LiClF2 [C2, monoclinic]; r²SCAN+rVV10; pressure derivative of the average refractive index (dn/dP) 33.09 10⁻³ per GPa; maximum stress-optic coefficient 45.2 per TPa; highest AO figure of merit for longitudinal acoustic waves 42.78 10⁻¹⁵ s³/kg; Brillouin figure (n⁷p²/ρv)_max 813 10⁻⁹ m² s/kg
anatase-type ZrO2 [I41/amd, tetragonal]; r²SCAN+rVV10; pressure derivative of the average refractive index (dn/dP) -0.07 10⁻³ per GPa; maximum stress-optic coefficient 22.1 per TPa; highest AO figure of merit for longitudinal acoustic waves 0.61 10⁻¹⁵ s³/kg; Brillouin figure (n⁷p²/ρv)_max 78.9 10⁻⁹ m² s/kg